When HfPdNiAl [P-3m1] is calculated with GGA-PBEsol, the elastic constant C33 is 262.0 GPa, the elastic constant C44 is 59.30 GPa, the Poisson's ratio (Hill) is 0.334, the vL (polycrystal) is 5.010 km s⁻¹, the polycrystalline transverse sound velocity is 2.503 km s⁻¹ and the θD from the mean sound velocity is 336.6 K.
When a neutral O interstitial in InGaNAs [Cm] (32-atom cell, from the pure elements) is calculated with SevenNet-l3i5 (machine-learned potential), the energy of formation is -1.47 eV.
When Pb on the Sn site (Pb(Sn)) in tetragonal Li₂HgSnTe₄ [I4̄2m] (substituted fraction x = 1/4) is calculated with GGA-PBEsol, the calculated energy separation between the highest filled and lowest empty states is 0.198 eV.
We ran HSE06 on the neutral Pd vacancy (V(Pd)) (site 2 of 2) in tetragonal Pd₆InSb [P4/mmm] (32-atom supercell, referenced to the pure elements) (remark: doubtful: it includes the strain energy of another functional's geometry) and found that its energy of formation is 1.38 eV.